## As2Hf6Mn [P-62m, hexagonal]
PBEsol results
formation energy per atom: -0.63 eV atom⁻¹

## Te6As7P [Pm]
HSE06+D3(BJ) results
remark: doubtful: it includes the strain energy of another functional's geometry
formation energy per atom: 0.10 eV atom⁻¹

## BaGe2Mn2 [I4/mmm, tetragonal]
PBEsol results
formation energy per atom: -0.26 eV atom⁻¹

## CuGa4La2Rh3 [P-4m2, tetragonal]
PET-MAD-S 1.6 (machine-learned potential) results
formation energy per atom: -0.78 eV atom⁻¹